monoclinic ZrO2 (P21/c), interstitial C, charge +1, spin 1/2, about C1 symmetry, nucleus: O with 4 Zr at 2.10 to 2.26 Å, 2.57 Å from the atom with the most spin by r2SCAN on HSE06 geometries (remark: this charge is never the stable one) => ¹⁷O quadrupolar coupling constant CQ -0.94 MHz, site spin magnetisation (Voronoi-cell integration) 0.019 electrons
α-quartz SiO2 (P3221), vanadium (V, which isn't a vacancy) on Si's site, charge 0, spin 1/2, about C2 symmetry, nucleus: O with 2 Si at 1.61 Å, 3.59 Å from the atom with the most spin, mean of 2 alike by r2SCAN on HSE06 geometries => ¹⁷O quadrupolar coupling constant CQ -5.15 MHz, site spin magnetisation (Voronoi-cell integration) 0.001 electrons
monoclinic HfO2, carbon substituting for oxygen, charge -1, spin 1/2, on the O site with 4 Hf at a mean 2.20 Å, about C1 symmetry, nucleus: O with 4 Hf at 2.12 to 2.29 Å, 2.68 Å from the atom with the most spin by r2SCAN on HSE06 geometries (remark: this charge is never the stable one) => ¹⁷O quadrupolar coupling constant CQ -0.79 MHz, site spin magnetisation (Voronoi-cell integration) 0.037 electrons
β-Ga2O3 (C2/m), interstitial N, charge +1, spin 1, about Cs symmetry, nucleus: O with 1 N at 1.22 Å and 1 Ga at 2.01 Å, 1.22 Å from the atom with the most spin by r2SCAN on HSE06 geometries => ¹⁷O quadrupolar coupling constant CQ -6.33 MHz, site spin magnetisation (Voronoi-cell integration) 0.621 electrons